With PBEsol+DMFT, we obtain for MgSc2Co in P4/mmm a computed band-gap energy of 0.00 eV. With HSE06, we obtain for S_F (4-fold site) in F6KMnRb2 in #87 (1 in 18) a computed widest gap in the density of states around E_F of 2.367 eV, a computed E_LUMO − E_HOMO of 2.367 eV, a total magnetization of the cell of 11 μB and a highest spin moment of any atom of 3.465 μB.